1. Hg2 Si1 Te4 (I-42m, #121): vdW-DF2 softest optical mode frequency at q = 0 (negative if unstable) 29.75 cm^-1
2. Au3 P1 Se4 (Pmn21, #31): PET-MAD-S 1.6 (machine-learned potential) softest optical mode frequency at q = 0 (negative if unstable) -40.29 cm^-1